{"formula": "amorphous Si69Al31 oxynitride with 24% N", "xc": "HSE06", "remark": "a learned potential made the glass", "calculated electronic band gap taking tail states into account [eV]": 4.818}
{"formula": "amorphous silicon lanthanum strontium oxide (Si0.47La0.33Sr0.2O1.635)", "xc": "r2SCAN", "remark": "a learned potential made the glass", "calculated electronic band gap taking tail states into account [eV]": 4.460}
{"formula": "amorphous Si73Al27 oxide", "xc": "HSE06", "remark": "a learned potential made the glass", "calculated electronic band gap taking tail states into account [eV]": 6.035}
{"formula": "a-LaSiON (22.4 at.% La, 17.6 at.% Si, 42 at.% O and 18 at.% N)", "xc": "HSE06", "remark": "a learned potential made the glass", "calculated electronic band gap taking tail states into account [eV]": 4.103}